Calculated properties

Ni₄PSe₄Y [C2/m, no. 12] by r²SCAN+rVV10 -> calculated electronic band gap 0.00 eV
O₃Tc [Pm3̄m, no. 221] by r2SCAN meta-GGA -> formation enthalpy -1.46 eV/atom
Zr3O [Cmc21], (010) surface by DFT (PBEsol) -> surface formation energy 1.98 J/m2
In₂O₅Ta₂ [Pm, no. 6] by r2SCAN meta-GGA -> density 7.15 g/cc, formation energy with respect to competing phases 124 meV/atom, cohesive energy 6.16 eV/atom, electronic DOS g(EF) 0.11 per eV per atom
Cu₂O₇P₂ [C2/c, no. 15] by r²SCAN+rVV10 -> shear elastic modulus 40 GPa, elastic modulus 102 GPa
Fe₁₂Ga₅GeV₆ [Cmmm, no. 65] by r2SCAN meta-GGA -> magnetization M 0.00 Bohr magnetons per atom
Al₂O₆V₃ [C2/m, no. 12], (101̄)-oriented surface by r²SCAN+U -> valence band maximum below the vacuum level 2.48 eV
F₆HfNa₂ [P3̄1m, no. 162] by r2SCAN meta-GGA -> formation enthalpy -3.65 eV/atom
Fe₄NbSn₂Zr [P4/mmm, no. 123], (112)-oriented surface by r²SCAN+rVV10 -> surface formation energy 1.89 J/m2
Hf2Os6B [Fm-3m] by r2SCAN meta-GGA -> shear elastic modulus 126 GPa, elastic modulus 333 GPa
La₂O₅W [Cm, no. 8] by r2SCAN meta-GGA -> magnetization M 0.00 Bohr magnetons per atom
Y2Fe2Al [Immm] by r2SCAN meta-GGA -> maximum on-site magnetic moment 2.46 μ_B, magnetization 0.00 T, magnitude of the spin polarisation of the Fermi-level density of states 0.00 %, energy gain of the FM state over the most stable alternative spin configuration -52 meV per magnetic atom